DFT results

DFT-PBEsol predicts that CaCdSe2 (R-3m) (remark: doubtful) has a direction-averaged hole mass mh (harmonic mean) of 0.404 m_e.
DFT-r2SCAN predicts that VFeF6 (R-3) (remark: doubtful: the run may have ended in a false, metastable or unconverged electronic or spin state) has a min. optical phonon freq. at Γ (imag. as negative) of -61.88 cm^-1.
DFT-PBEsol gives triclinic CsK3H4O4 (P1, triclinic) (remark: doubtful: it relaxed to a cell whose proportions differ from the given one's by over 8%) a calculated VBM–CBM gap of 3.7 eV.
HSE03 gives hexagonal HfZr2 (P6/mmm, hexagonal) (-1% biaxial strain in the (0001) plane) an average volume per atom of 22 Å^3/atom.
DFT-HSE06 predicts that orthorhombic Ba4SeTe3 (Pmmm, orthorhombic) (-0.8% biaxial strain in the (001) plane) has a calculated lowest direct bandgap of 2.327 eV.
OFR2 gives tetragonal IrCuZn4 (P4/mmm, tetragonal) a DOS within ~0.2 eV of EF of 0.320 states/eV per atom.
DFT-PBEsol predicts that tetragonal SrZn2AlGe (I4mm, tetragonal) has a DOS within ~0.2 eV of EF of 0.232 states/eV per atom, a G_VRH of 44.02 GPa, a modulus of elasticity (Hill average) of 106.7 GPa, a stiffness matrix element C11 of 112.6 GPa, a stiffness matrix element C12 of 26.70 GPa and a stiffness matrix element C13 of 38.71 GPa.
DFT (LDA) predicts that tetragonal CdPbP2 (I-42d, tetragonal) has an E_f of 0.1 eV/atom.